Simulation summary

| crystal | case | functional | remark | result |
|---|---|---|---|---|
| amorphous In-Zn-O with In:Zn = 1:5 | Zn atom (bonded to 3 O and 1 H; to 4 O without the defect; 1.78 Å from the defect) at an O vacancy holding one H (charge -1; as H on metal; the missing O was bonded to 4 Zn; nearest metals Zn at 1.9 Å, Zn at 1.9 Å, Zn at 2.0 Å, Zn at 2.5 Å and In at 3.0 Å) | HSE06 on r2SCAN geometries | such values missed their lab check; a learned potential made the glass; it may ionize in a larger cell; metals trap two of the electrons, and in HSE06 such forms are almost never as stable as charge +1 | ⁶⁷Zn quadrupole coupling C_Q (eQV_zz/h) 23.5 MHz |
| amorphous In-Ga-Zn oxide (In:Ga:Zn = 3:1:1) | Zn atom (bonded to 5 O; to 4 O without the defect; 2.56 Å from the defect) at interstitial H (charge -1; as a hydroxyl; nearest metals Zn at 2.6 Å, In at 2.9 Å, In at 2.9 Å, Ga at 3.0 Å and In at 3.1 Å) | DFT (r2SCAN) | such values missed their lab check; a learned potential made the glass; it may ionize in a larger cell; metals trap two of the electrons, and in HSE06 such forms are almost never as stable as charge +1 | ⁶⁷Zn quadrupole coupling C_Q (eQV_zz/h) -10.3 MHz; ηQ 0.30 |
| amorphous In-Ga-Zn oxide (In:Ga:Zn = 1:3:6) | Zn atom (bonded to 4 O; 3.33 Å from the defect) at an O vacancy with one H 3.6 Å away (charge -1; as H on metal; the missing O was bonded to 4 Zn; the metals nearest to the vacant site are Zn at 1.6 Å, In at 1.6 Å, Zn at 1.9 Å, Zn at 3.3 Å and Zn at 3.5 Å) | LAK on r2SCAN geometries | such values missed their lab check; a learned potential made the glass; metals trap two of the electrons, and in HSE06 such forms are almost never as stable as charge +1; the sign means little, as η is near 1 | ⁶⁷Zn quadrupole coupling C_Q (eQV_zz/h) 28.4 MHz |
| amorphous 2:3:1 indium-gallium-zinc oxide | Zn atom (bonded to 4 O at 1.88 to 2.11 Å), defect-free, quenched sample 7 | DFT (r2SCAN) | such values missed their lab check; a learned potential made the glass | ⁶⁷Zn quadrupole coupling C_Q (eQV_zz/h) 24.3 MHz; ηQ 0.83 |